crystal, space group, system, functional, theoretical band gap E_g [eV], experiment
ordered PbS₀.₂Te₀.₈, I4/mmm, biaxially strained by -1% in the (001) plane, GGA-PBEsol, 0.2, -
Li1 O3 Ta1, C2/c, biaxially strained by -2% in the (100) plane, PBE0@PBE, 6.7, unstrained Li1 O3 Ta1 (R3c): band gap = 4.7 eV
Cl3 Fe1 Rb1, P6₃/mmc, biaxially strained by -2% in the (0001) plane, LDA, 0.0, -
Ge3SiO8, Cmmm, -, AM05, 1.6, -
Al1 Lu1 O6 Sc2, P-6m2, 3 GPa, LAK, 4.2, -
HfZrGe2O8, C222, -, HSEsol, 4.7, -
As1 Ga1, I4mm, 1.5 GPa, optB88-vdW, 0.0, "As1 Ga1 (zincblende, F-43m) at ambient pressure: band gap = 1.4 eV"
Ni3 Pt1 Si4 Ti4, Pm, biaxially strained by -2.4% in the (001) plane, r²SCAN, 0.0, -
Al1 Cu1 N2 Rb1, P-4m2, biaxially strained by -0.5% in the (001) plane, GGA-PBE, 0.0, -
O2 Pb1 S1 Ti1, Pmm2, -, WC, 0.6, -
ordered W₀.₅Mo₀.₅S₂, -, "atomically thin sheet, -2% uniaxial strain along the shortest lattice vector", WC, 1.8, -
Cu7 Li1 O4, C2/m, -, PBE+D4, 0.9, -
Ge2 La1 Mg2, P-3m1, constrained to the LaAl₂Ge₂ lattice, GGA-PBE, 0.0, -
O6 Pb2 Sn1 Zr1, P4mm, constrained to the Pb₂ZrTiO₆ lattice, GGA-PBEsol, 2.3, -
S1 Se1 Sn1, -, "atomically thin sheet, -1.6% equibiaxial in-plane strain", HSE, 1.6, -
La1 Li6 Sc1, R-3m, -, GGA-PBEsol, 0.0, -